Calculated properties

PaPu2Zn6 (R-3m, No. 166)
functional: DFT-r2SCAN
Im ε_inter at ħω = 3 eV: 15
Im ε_inter at ħω = 5 eV: 7.6

IrNbPtW (Pmmm, No. 47)
functional: DFT-r2SCAN
elastic constant C11: 434 GPa
elastic constant C12: 272 GPa
elastic constant C13: 197 GPa
elastic constant C22: 429 GPa
elastic constant C23: 195 GPa
elastic constant C33: 527 GPa

C7H2F5NO (P21/c)
functional: r²SCAN+rVV10
occupation n_2p per C atom: 2.3
occupied C 2p band center relative to the valence band maximum: -5.74 eV
occupation n_1s per H atom: 0.5
occupied H 1s band center relative to the valence band maximum: -7.46 eV
occupation n_2p per O atom: 4.7
occupied O 2p band center relative to the valence band maximum: -2.61 eV

AlBa2Bi2 (Ibam, No. 72)
functional: r²SCAN+rVV10
maximum ρλ over the transport axes: 49.4 ×10⁻¹⁶ Ω m²

Au6Mn2Zn (P4_2/mnm, No. 136)
functional: DFT-r2SCAN
calculated Eg^SOC: 0.00 eV

CuPbScSe3 (Cmcm, No. 63)
functional: DFT-r2SCAN
shortest Cu–Se distance: 2.41 Å
shortest Sc–Se distance: 2.74 Å
shortest Pb–Se distance: 3.13 Å

CeEuCr2O6 (Imm2)
functional: r²SCAN+U
E_form: -3.04 eV per atom

CrNaSe4V (Pm, No. 6)
functional: DFT-r2SCAN
μ0M: 0.29 T

AcCeS4Tl2 (P2/m, No. 10)
functional: r²SCAN+rVV10
effective mass of electrons: 7.10 m₀

B2N4Sr3 (Pm-3m, No. 221)
functional: DFT-r2SCAN
mean Bader charge on strontium atoms: 1.56 e
mean Bader charge on boron atoms: 2.10 e
mean Bader charge on nitrogen atoms: -2.21 e

AgHf4Rh (P4/mmm, No. 123)
functional: DFT-r2SCAN
Im ε_inter at ħω = 0.5 eV: 50
Im ε_inter at ħω = 0.75 eV: 54
Im ε_inter at ħω = 1 eV: 30
Im ε_inter at ħω = 1.25 eV: 25
Im ε_inter at ħω = 1.5 eV: 27
Im ε_inter at ħω = 2 eV: 21

KHC5O4S2 (P2_1/c, No. 14)
functional: r²SCAN+rVV10
effective mass of holes in the b direction: 4.6 m₀